HSE06 ΔSCF on r2SCAN+rVV10 geometries gives an F atom (in C4F5; bonded to C, and to Hf of the surface) of reacted hexafluorobutadiene (split into C4F5 (on Hf and O) and F (on Hf)) on fluorinated (001) surface of monoclinic HfO2 with a bridging F coverage of 7.6 nm⁻² (surface coverage 0.95 nm⁻²) (remark: not checked against measurements; one of several forms of this termination; the surface is metastable, as it has a lower form; other products may be lower) a core-level F 1s binding-energy shift relative to F bonded to C in gaseous C4F6, F-C 1.35 Å of -0.24 eV.